DFT results

We ran r2SCAN+rVV10 on amorphous Sn53Ga25In22 oxide (remark: a learned potential made the glass) and found that its vibrational specific heat (harmonic, T = 100 K) is 0.165 J g⁻¹ K⁻¹, its vibrational specific heat (harmonic, T = 150 K) is 0.246 J g⁻¹ K⁻¹, its vibrational specific heat (harmonic, T = 200 K) is 0.308 J g⁻¹ K⁻¹, its vibrational specific heat (harmonic, T = 250 K) is 0.356 J g⁻¹ K⁻¹, its vibrational specific heat (harmonic, T = 300 K) is 0.390 J g⁻¹ K⁻¹ and its vibrational specific heat (harmonic, T = 400 K) is 0.435 J g⁻¹ K⁻¹.

We ran r2SCAN+rVV10 on non-crystalline zirconium lanthanum titanium silicon oxide (La/(Zr+La+Ti+Si) = 0.26, Ti/(Zr+La+Ti+Si) = 0.12, Si/(Zr+La+Ti+Si) = 0.11) (remark: a learned potential made the glass) and found that its vibrational specific heat (harmonic, T = 100 K) is 0.184 J g⁻¹ K⁻¹, its vibrational specific heat (harmonic, T = 150 K) is 0.279 J g⁻¹ K⁻¹, its vibrational specific heat (harmonic, T = 200 K) is 0.351 J g⁻¹ K⁻¹, its vibrational specific heat (harmonic, T = 250 K) is 0.405 J g⁻¹ K⁻¹, its vibrational specific heat (harmonic, T = 300 K) is 0.444 J g⁻¹ K⁻¹ and its vibrational specific heat (harmonic, T = 400 K) is 0.494 J g⁻¹ K⁻¹.